* Ga6PAs5 (010) in Cm, slab thickness = 11.9 Å: PBEsol E_vac − E_VBM 4.95 eV
* Na2PbCdCl6 (sodium lead cadmium chloride) in R3, neutral Na vacancy defect (site 1 of 2), 30-atom supercell: r2SCAN+rVV10 computed widest gap in the density of states around EF 3.585 eV, computed E_LUMO − E_HOMO 0.044 eV
* intermetallic SrAg2GaSn (010) in Imm2, slab thickness = 4.5 Å: HSE06 (remark: doubtful: it includes the strain energy of another functional's geometry) surface formation energy 0.73 J/m2
* BaCaFeN2 (barium calcium iron nitride) in C2/m, (010) facet, slab thickness = 4.9 Å: PBEsol+SOC (remark: not the ground state) net magnetic moment μ 0.40 μB per atom
* intermetallic Ag8In3 in C2/m: BEEF-vdW (remark: doubtful: it includes the strain energy of another functional's geometry) E_f 0.00 eV/atom
* SrO4Cl2, neutral O vacancy in a sheet, 28-atom cell: HSE03 (remark: doubtful) CBM depth below vacuum 1.61 eV
* Hf2AlSi2 (hafnium aluminum silicide) in Immm, (100) facet, slab thickness = 9.6 Å: r²SCAN mean nearest-neighbour distance 2.574 Å, slab thickness between the outermost nuclei 8.158 Å, shortest interatomic distance 2.388 Å
* Sn3S2SeTe3 in R3: r2SCAN+D3(BJ) E_f -0.26 eV/atom
* Al3BN2P2 in P3m1, neutral P vacancy defect (3-fold site), pure-element reservoirs, 32-atom supercell: HSE06 (remark: doubtful: it includes the strain energy of another functional's geometry) defect formation enthalpy ΔHf 4.63 eV
* BaCrS3 in P63/mmc: PBEsol+SOC net magnetic moment μ 0.36 μB per atom
* ilmenite-type TiZnO3 in R-3, substitutional Rh on the Ti site, 1/8 substitution: BEEF-vdW net spin magnetization integrated over the cell 0.999 μ_B, maximum spin magnetic moment on a single atom 0.560 μ_B
* Mo2CoNi2Si4 (molybdenum cobalt nickel silicide) in P-3m1, (10-10) facet, slab thickness = 9.8 Å: PBEsol DOS within ~0.2 eV of EF 0.708 states/eV per atom